DFT results

With HSE12s, we obtain for Cd incorporated on the Ga sublattice in Ca2AuGa [No. 225] (1 in 8) a density of states within about 0.4 eV of the Fermi level of 0.494 states/eV per atom.
Calculations on Ga3N2P [P3m1] with v2-sregTM yield a density of states within about 0.2 eV of the Fermi level of 0.061 states/eV per atom.
With MACE-MPA-0 (machine-learned potential), we obtain for WTeO6 [No. 148] an energy of mixing from TeO3 and WO3 in the R-3c structure of 10.54 meV/atom.
Calculations on a neutral O interstitial defect in Y5Ag2In [No. 140] (32-atom cell, from the pure elements) with MACE-MPA-0 (machine-learned potential) yield a formation energy of -6.55 eV.